Computed values

- Cs₂Li(OH)₃ (P6̄2m, hexagonal): r²SCAN V/N 17.3 Å^3/atom
- rhombohedral g-carbon nitride: r²SCAN+rVV10 with independent particles and HSE06's gap, at long wavelengths zero-frequency birefringence at the independent-particle level 0.705, independent-particle refractive index in the long-wavelength limit 2.12
- Rb₄BaAs₂Se (I4/mcm, tetragonal): HSE computed direct band gap 1.52 eV
- HgMnS₂ (R3m, rhombohedral): r²SCAN+rVV10 mh* along the heaviest direction 3.61 mₑ, splitting between the top two valence bands at the VBM 0.18 eV, smallest splitting between the lowest and next conduction bands near the conduction band minimum 1.79 eV, minimum splitting between the top two valence bands near the VBM 0.07 eV